DFT results

LaScZn2 (space group Fm-3m, no. 225); PET-OMAD-S (machine-learned potential); polycrystalline shear modulus in the Voigt-Reuss-Hill approximation: 19.68 GPa; E_VRH: 53.26 GPa; elastic stiffness constant C11: 72.55 GPa; elastic stiffness constant C12: 54.66 GPa; elastic stiffness constant C44: 33.10 GPa; polycrystalline Poisson's ratio ν (Hill average): 0.354
Ba2HgNi (space group R3m, no. 160); DFT-PBEsol; lowest zone-centre optic mode frequency (negative when imaginary): 45.06 1/cm
C2N3Nb6O (space group Cm, no. 8), under biaxial strain of -2.4% in the (001) plane; hybrid DFT (HSE06); electronic density of states near the Fermi level (within about 0.4 eV): 0.115 states/eV per atom; energy relative to the unstrained structure: 25.49 meV/atom; direction-averaged in-plane stress σip (positive for tension): -15.29 GPa
Cs2H9Mg3Rb (space group R-3m, no. 166); DFT-PBEsol; calculated minimum direct energy gap: 3.341 eV